First-principles data

r2SCAN gives FeNiZr [Imma, No. 74] a mean Bader basin volume (Zr) of 14.3 Å³, a mean Bader basin volume (Fe) of 14.0 Å³ and a mean Bader basin volume (Ni) of 14.8 Å³.
r2SCAN predicts that AsFe<sub>2</sub>NY [Cmcm, No. 63] has a mean Bader basin volume (Y) of 13.9 Å³, a mean Bader basin volume (Fe) of 11.6 Å³, a mean Bader basin volume (As) of 19.5 Å³ and a mean Bader basin volume (N) of 13.6 Å³.
r2SCAN+rVV10 gives C<sub>6</sub>H<sub>11</sub>NO<sub>2</sub> [P-1, No. 2] a mean Bader basin volume (C) of 7.5 Å³, a mean Bader basin volume (H) of 5.3 Å³, a mean Bader basin volume (O) of 16.8 Å³ and a mean Bader basin volume (N) of 12.6 Å³.
r2SCAN+U predicts that O<sub>13</sub>P<sub>2</sub>W<sub>3</sub> [P2<sub>1</sub>/m, No. 11] has a mean Bader basin volume (W) of 9.4 Å³, a mean Bader basin volume (P) of 2.8 Å³ and a mean Bader basin volume (O) of 15.6 Å³.
r2SCAN+rVV10 predicts that C<sub>10</sub>H<sub>8</sub>Br<sub>2</sub>Fe [P2<sub>1</sub>, No. 4] has a mean Bader basin volume (Fe) of 10.2 Å³, a mean Bader basin volume (C) of 10.6 Å³, a mean Bader basin volume (H) of 6.5 Å³ and a mean Bader basin volume (Br) of 33.8 Å³.
r2SCAN predicts that V10Mn [C2/m] has a mean Bader basin volume (V) of 12.9 Å³ and a mean Bader basin volume (Mn) of 15.7 Å³.
r2SCAN predicts that Ge<sub>4</sub>P<sub>4</sub>Rh [P1, No. 1] has a mean Bader basin volume (Rh) of 17.6 Å³, a mean Bader basin volume (Ge) of 16.7 Å³ and a mean Bader basin volume (P) of 20.7 Å³.
r2SCAN predicts that AlNiSc<sub>4</sub> [F-43m, No. 216] has a mean Bader basin volume (Sc) of 14.7 Å³, a mean Bader basin volume (Ni) of 29.9 Å³ and a mean Bader basin volume (Al) of 30.0 Å³.
r2SCAN gives Al<sub>2</sub>Cu<sub>2</sub>SSe<sub>3</sub> [C2, No. 5] a mean Bader basin volume (Cu) of 14.9 Å³, a mean Bader basin volume (Al) of 6.1 Å³, a mean Bader basin volume (Se) of 32.0 Å³ and a mean Bader basin volume (S) of 28.0 Å³.
r2SCAN gives CrMnP<sub>2</sub> [Pmc2<sub>1</sub>, No. 26] a mean Bader basin volume (Cr) of 9.9 Å³, a mean Bader basin volume (Mn) of 10.1 Å³ and a mean Bader basin volume (P) of 18.0 Å³.
r2SCAN gives Pd<sub>3</sub>TiZr<sub>2</sub> [Imma, No. 74] a mean Bader basin volume (Zr) of 15.0 Å³, a mean Bader basin volume (Ti) of 10.1 Å³ and a mean Bader basin volume (Pd) of 21.5 Å³.
r2SCAN gives C<sub>2</sub>Hf<sub>4</sub>SbTe [P-6m2, No. 187] a mean Bader basin volume (Hf) of 13.4 Å³, a mean Bader basin volume (C) of 15.2 Å³, a mean Bader basin volume (Sb) of 28.2 Å³ and a mean Bader basin volume (Te) of 27.7 Å³.
r2SCAN predicts that NaLi2TcO4 [I-42m] has a mean Bader basin volume (Na) of 8.3 Å³, a mean Bader basin volume (Li) of 3.1 Å³, a mean Bader basin volume (Tc) of 12.2 Å³ and a mean Bader basin volume (O) of 16.6 Å³.
r2SCAN+U predicts that O<sub>13</sub>V<sub>6</sub> [Fmmm, No. 69] has a mean Bader basin volume (V) of 6.9 Å³ and a mean Bader basin volume (O) of 13.2 Å³.
r2SCAN gives GaO<sub>3</sub>Rb<sub>3</sub> [C2/m, No. 12] a mean Bader basin volume (Rb) of 25.3 Å³, a mean Bader basin volume (Ga) of 9.8 Å³ and a mean Bader basin volume (O) of 18.2 Å³.
r2SCAN+rVV10 gives C<sub>15</sub>H<sub>14</sub>O<sub>2</sub> [P-1, No. 2] a mean Bader basin volume (C) of 10.1 Å³, a mean Bader basin volume (H) of 6.5 Å³ and a mean Bader basin volume (O) of 16.4 Å³.
r2SCAN+rVV10 predicts that AgSe<sub>4</sub>Sn<sub>3</sub> [I4/mmm, No. 139] has a mean Bader basin volume (Ag) of 20.2 Å³, a mean Bader basin volume (Sn) of 21.8 Å³ and a mean Bader basin volume (Se) of 28.0 Å³.
r2SCAN+rVV10 predicts that (C<sub>6</sub>H<sub>4</sub>O<sub>2</sub>)(C<sub>6</sub>I<sub>2</sub>F<sub>4</sub>) [P-1, No. 2] has a mean Bader basin volume (C) of 9.4 Å³, a mean Bader basin volume (H) of 6.4 Å³, a mean Bader basin volume (O) of 17.1 Å³, a mean Bader basin volume (I) of 42.5 Å³ and a mean Bader basin volume (F) of 15.1 Å³.
r2SCAN predicts that Au<sub>4</sub>Sr<sub>3</sub>Zn<sub>7</sub> [C2/m, No. 12] has a mean Bader basin volume (Sr) of 18.4 Å³, a mean Bader basin volume (Au) of 28.6 Å³ and a mean Bader basin volume (Zn) of 17.2 Å³.
r2SCAN predicts that KSrF4 [I41/amd] has a mean Bader basin volume (K) of 18.5 Å³, a mean Bader basin volume (Sr) of 16.6 Å³ and a mean Bader basin volume (F) of 16.2 Å³.
r2SCAN+U predicts that Na2MnF4 [Pbam] has a mean Bader basin volume (Na) of 8.2 Å³, a mean Bader basin volume (Mn) of 10.0 Å³ and a mean Bader basin volume (F) of 15.4 Å³.
r2SCAN gives CoPt<sub>2</sub> [Pnma, No. 62] a mean Bader basin volume (Co) of 9.9 Å³ and a mean Bader basin volume (Pt) of 16.2 Å³.
r2SCAN gives PrCo2B2 [I4/mmm] a mean Bader basin volume (Pr) of 19.1 Å³, a mean Bader basin volume (Co) of 11.4 Å³ and a mean Bader basin volume (B) of 11.2 Å³.
r2SCAN+U predicts that BrF<sub>2</sub>Pu [Cmcm, No. 63] has a mean Bader basin volume (Pu) of 18.0 Å³, a mean Bader basin volume (Br) of 32.9 Å³ and a mean Bader basin volume (F) of 12.7 Å³.
r2SCAN predicts that F<sub>6</sub>InLiMg [P4<sub>2</sub>nm, No. 102] has a mean Bader basin volume (Li) of 3.0 Å³, a mean Bader basin volume (Mg) of 4.5 Å³, a mean Bader basin volume (In) of 11.1 Å³ and a mean Bader basin volume (F) of 14.4 Å³.
r2SCAN gives TiP2 [I4/mcm] a mean Bader basin volume (Ti) of 9.4 Å³ and a mean Bader basin volume (P) of 17.9 Å³.
r2SCAN gives MnNbVSe4 [Cm] a mean Bader basin volume (Mn) of 11.9 Å³, a mean Bader basin volume (Nb) of 14.1 Å³, a mean Bader basin volume (V) of 11.0 Å³ and a mean Bader basin volume (Se) of 26.5 Å³.
r2SCAN gives PSiV<sub>6</sub> [Pm-3, No. 200] a mean Bader basin volume (V) of 10.9 Å³, a mean Bader basin volume (Si) of 17.2 Å³ and a mean Bader basin volume (P) of 17.3 Å³.
r2SCAN+rVV10 predicts that C<sub>12</sub>H<sub>11</sub>ClN<sub>4</sub>O<sub>2</sub>Pd [C2/m, No. 12] has a mean Bader basin volume (Pd) of 17.5 Å³, a mean Bader basin volume (C) of 9.8 Å³, a mean Bader basin volume (O) of 15.6 Å³, a mean Bader basin volume (N) of 10.9 Å³, a mean Bader basin volume (H) of 5.5 Å³ and a mean Bader basin volume (Cl) of 36.6 Å³.
r2SCAN gives In<sub>5</sub>La<sub>2</sub>Sn [Pbam, No. 55] a mean Bader basin volume (La) of 23.7 Å³, a mean Bader basin volume (In) of 27.9 Å³ and a mean Bader basin volume (Sn) of 30.9 Å³.
r2SCAN predicts that PtYb<sub>2</sub> [Pnma, No. 62] has a mean Bader basin volume (Yb) of 18.5 Å³ and a mean Bader basin volume (Pt) of 36.1 Å³.
r2SCAN gives O<sub>2</sub>Zr<sub>3</sub> [R-3c, No. 167] a mean Bader basin volume (Zr) of 17.1 Å³ and a mean Bader basin volume (O) of 10.3 Å³.